Calculated properties

When the first transition state in the aqueous cleavage of the Si-N bond of Si(OH)3-N(SiH3)2 (a cluster model of silicon nitride) by F⁻ (3 further explicit waters, etchant at 1 mol/L, associative path; at this point: Si-F forms) is calculated with B3LYP-D4/C-PCM, the Si(central)–N(leaving) bond length is 1.738 Å, the imaginary frequency magnitude is 126 cm-1, the forming Si–F bond distance is 2.133 Å and the forming bond–leaving group bond angle is 83 °.

When gaseous Si(NEtMe)(OMe)3 (name: (ethylmethylamino)trimethoxysilane) is calculated with ωB97X-D3(BJ), the Si–N interatomic distance is 1.700 Å, the distance from central Si to ligand O is 1.641 Å, the minimum N-Si-O angle is 107 °, the max. bond angle N-Si-O is 116 °, the smallest ∠(O–Si–O) is 105 ° and the maximum O–Si–O valence angle is 113 °.

We ran B3LYP-D4/C-PCM on the second intermediate in the aqueous cleavage of the Si-N bond of SiH(NH2)2-NHSiH3 (a cluster model of hydrogen-rich nitride or polysilazane) by HF with H3O⁺ (3 further explicit waters, etchant at 1 mol/L, its parts already together, associative path; at this point: adduct) and found that its Si(central)–N(leaving) bond length is 1.815 Å.

When the fourth intermediate in the aqueous cleavage of the Si-N bond of Si(NH2)2F-NH2 (a cluster model of silicon nitride) by HF with H3O⁺ (3 further explicit waters, etchant at 1 mol/L, its parts already together, associative path; at this point: adduct) is calculated with B3LYP-D4/C-PCM, the Si(central)–N(leaving) bond length is 1.794 Å, the Si-O bond length (entering group) is 1.846 Å and the ∠(new ligand–central atom–leaving group) is 88 °.

We ran B3LYP-D4/C-PCM on the third transition state in the aqueous cleavage of the Si-N bond of Si(OH)2-NH in the ring Si(OH)2NH(SiH2NH)3 (a cluster model of silicon nitride) by HF2⁻ (3 further explicit waters, etchant at 1 mol/L, associative path; at this point: Si-N breaks) and found that its Si(central)–N(leaving) bond length is 2.485 Å and its imaginary frequency magnitude is 154 cm-1.

We ran B3LYP-D4/C-PCM on the fourth transition state in the aqueous cleavage of the Si-N bond of Si(OSiH3)2(OH)-NHSiH3 (a cluster model of silicon oxynitride) by water (3 further explicit waters, in pure water, associative path; at this point: Si-N breaks) and found that its Si(central)–N(leaving) bond length is 2.505 Å and its imaginary frequency magnitude is 127 cm-1.

When the second transition state in the aqueous cleavage of the Si-N bond of Si(NH2)2F-NH2 (a cluster model of silicon nitride) by acid hydrolysis with H3O⁺ (3 further explicit waters, etchant at 1 mol/L, associative path; at this point: H transfer) is calculated with B3LYP-D4/C-PCM, the Si(central)–N(leaving) bond length is 1.978 Å and the imaginary frequency magnitude is 569 cm-1.

We ran B3LYP-D4/C-PCM on the first transition state for cleavage of the Si-N bond in the silicon nitride cluster model Si(NH$_2$)$_3$-NH$_2$ by aqueous HF$_2$⁻ (3 further explicit waters, etchant at 1 mol/L, associative path; at this point: Si-F forms) and found that its Si(central)–N(leaving) bond length is 1.725 Å, its imaginary frequency magnitude is 160 cm-1, its forming Si–F bond distance is 2.312 Å and its forming bond–leaving group bond angle is 80 °.

When the intermediate in the aqueous cleavage of the Si-N bond of Si(OH)3-NH2 (a cluster model of silicon nitride) by H3PO4 (3 further explicit waters, etchant at 1 mol/L, associative path; at this point: adduct) is calculated with B3LYP-D4/C-PCM, the Si(central)–N(leaving) bond length is 1.956 Å.

When the second reaction intermediate for cleavage of the Si–N bond in Si(OH)$_3$-NHSiF$_3$ (silicon nitride cluster model) by HF$_2$⁻ in aqueous solution (3 further explicit waters, etchant at 1 mol/L, associative path; at this point: adduct) is calculated with B3LYP-D4/C-PCM, the Si(central)–N(leaving) bond length is 1.755 Å, the Si-F bond length (entering group) is 1.791 Å and the ∠(new ligand–central atom–leaving group) is 85 °.

When the fifth transition state in the aqueous cleavage of the Si-N bond of Si(NH2)2(OH)-NHSiH3 (a cluster model of silicon nitride) by HF with HCl (3 further explicit waters, etchant at 1 mol/L, its parts already together, associative path; at this point: Si-N breaks) is calculated with B3LYP-D4/C-PCM, the Si(central)–N(leaving) bond length is 2.879 Å and the imaginary frequency magnitude is 116 cm-1.

We ran B3LYP-D4/C-PCM on the second transition state in the aqueous cleavage of the Si-N bond of Si(NHSiH3)3-NH2 (a cluster model of silicon nitride) by water (helped by F⁻) (3 further explicit waters, etchant at 1 mol/L, associative path; at this point: Si-N breaks) and found that its Si(central)–N(leaving) bond length is 2.485 Å and its imaginary frequency magnitude is 111 cm-1.

We ran B3LYP-D4/C-PCM on the second intermediate in Si–N bond cleavage of Si(NH$_2$)$_3$-N(CH$_3$)SiH$_3$ (SiCN cluster model) by HF in water (3 further explicit waters, etchant at 1 mol/L, associative path; at this point: adduct) and found that its Si(central)–N(leaving) bond length is 1.865 Å, its Si-F bond length (entering group) is 1.718 Å and its ∠(new ligand–central atom–leaving group) is 90 °.

When the first transition state in the aqueous cleavage of the Si-N bond of Si(OH)2-NH in the ring Si(OH)2NH(SiH2NH)3 (a cluster model of silicon nitride) by OH⁻ (3 further explicit waters, etchant at 1 mol/L, associative path; at this point: Si-O forms and H transfer) is calculated with B3LYP-D4/C-PCM, the Si(central)–N(leaving) bond length is 1.725 Å, the imaginary frequency magnitude is 156 cm-1, the forming Si–O bond distance is 2.474 Å and the forming bond–leaving group bond angle is 79 °.

We ran B3LYP-D4/C-PCM on the sixth transition state in the aqueous cleavage of the Si-N bond of Si(NH2)F2-NHSiH3 (a cluster model of silicon nitride) by F⁻ (3 further explicit waters, etchant at 1 mol/L, associative path; at this point: H transfer) and found that its Si(central)–N(leaving) bond length is 2.027 Å and its imaginary frequency magnitude is 1017 cm-1.

When the fourth transition state in the aqueous cleavage of the Si-N bond of SiF3-NHSiH3 (a cluster model of silicon nitride) by water (helped by H2PO4⁻) (3 further explicit waters, etchant at 1 mol/L, associative path; at this point: H transfer) is calculated with B3LYP-D4/C-PCM, the Si(central)–N(leaving) bond length is 1.958 Å and the imaginary frequency magnitude is 759 cm-1.

We ran B3LYP-D4/C-PCM on the second intermediate in the aqueous cleavage of the Si-N bond of Si(NH2)2F-NHSiH3 (a cluster model of silicon nitride) by OH⁻ (3 further explicit waters, etchant at 1 mol/L, associative path; at this point: adduct) and found that its Si(central)–N(leaving) bond length is 2.126 Å, its Si-O bond length (entering group) is 1.658 Å and its ∠(new ligand–central atom–leaving group) is 88 °.

We ran B3LYP-D4/C-PCM on the first intermediate in the aqueous cleavage of the Si-N bond of Si(NH2)2F-NHSiH3 (a cluster model of silicon nitride) by HF (4 further explicit waters, etchant at 1 mol/L, associative path; at this point: adduct) and found that its Si(central)–N(leaving) bond length is 1.724 Å.

When the second intermediate along the NH$_3$-mediated Si–N hydrolysis pathway of an aqueous Si(NH$_2$)$_2$(OH)-NHSiH$_3$ cluster representing Si3N4 (3 further explicit waters, etchant at 1 mol/L, associative path; at this point: adduct) is calculated with B3LYP-D4/C-PCM, the Si(central)–N(leaving) bond length is 1.743 Å.

We ran B3LYP-D4/C-PCM on the second transition state of the Si-N bond-breaking wet-etch reaction between aqueous NH$_3$ and Si(NH$_2$)$_2$F-NHSiH$_3$ (SiN_x cluster model) (3 further explicit waters, etchant at 1 mol/L, associative path; at this point: H transfer) and found that its Si(central)–N(leaving) bond length is 1.748 Å and its imaginary frequency magnitude is 989 cm-1.

When the first intermediate in the aqueous cleavage of the Si-N bond of Si(OH)-NH at a corner of the cage Si4(NH)6, whose other corners bear H (a cluster model of silicon nitride) by F⁻ (3 further explicit waters, etchant at 1 mol/L, associative path; at this point: adduct) is calculated with B3LYP-D4/C-PCM, the Si(central)–N(leaving) bond length is 1.857 Å, the Si-F bond length (entering group) is 1.845 Å and the ∠(new ligand–central atom–leaving group) is 176 °.

We ran B3LYP-D4/C-PCM on TS3 for Si–N cleavage in SiF$_3$-N(SiH$_3$)$_2$ (Si3N4 cluster model) by HF$_2$⁻ in water (3 further explicit waters, etchant at 1 mol/L, associative path; at this point: 2 H transfers) and found that its Si(central)–N(leaving) bond length is 1.893 Å and its imaginary frequency magnitude is 554 cm-1.

We ran B3LYP-D4/C-PCM on the first transition state in the aqueous cleavage of the Si-N bond of SiF-NH at a corner of the cage Si4(NH)6, whose other corners bear H (a cluster model of silicon nitride) by F⁻ (3 further explicit waters, etchant at 1 mol/L, associative path; at this point: Si-F forms) and found that its Si(central)–N(leaving) bond length is 1.745 Å, its imaginary frequency magnitude is 129 cm-1, its forming Si–F bond distance is 2.447 Å and its forming bond–leaving group bond angle is 78 °.

We ran B3LYP-D4/C-PCM on the sixth intermediate in the aqueous cleavage of the Si-N bond of Si(NH2)3-NHSi(NH2)3 (a cluster model of silicon nitride) by HF with H3O⁺ (3 further explicit waters, etchant at 1 mol/L, its parts already together, associative path; at this point: adduct) and found that its Si(central)–N(leaving) bond length is 1.936 Å.